Computed values

Task: estimate the HSE06 result for a missing Si atom near the interface of SiO2 with Si(001) (model 3) (3.3 Å into the Si from interface 2, at a site bonded to 4 Si) (remark: one site in one model; this method missed its lab check).
Answer: isotropic Si-29 hyperfine coupling constant of the atom with the largest spin density, charge state -1 -340.7 MHz

Q: What does HSE06 give for an O vacancy close to the interface between SiO2 and 4H-SiC(11-20) (3.0 Å into the amorphous SiO2 from interface 2, at a site bonded to 2 Si) (remark: one site in one model; this method missed its lab check)?
A: The isotropic Si-29 hyperfine coupling constant of the atom with the largest spin density, charge state +1 is -276.9 MHz.

Task: estimate the HSE06 result for vacant N site near the junction of Si3N4 with the (001) surface of Si (3.7 Å into the amorphous Si3N4 from interface 1, at a site bonded to 3 Si) (remark: one site in one model; this method missed its lab check).
Answer: isotropic Si-29 hyperfine coupling constant of the atom with the largest spin density, charge state 0 -509.2 MHz